DFT results

HSE predicts that a V_N–2H complex near the interface of Si₃N₄ on the polar GaN faces (1.4 Å deep in GaN, interface 1, Ga-face (0001) GaN/Si₃N₄) (remark: one site in one model; the passivant doesn't stay bonded at the defect; its depth differs with its charge; this method missed its lab check) has a one third of the trace of the 69Ga hyperfine tensor A, atom with the most spin, charge state +2 of 1632.5 MHz.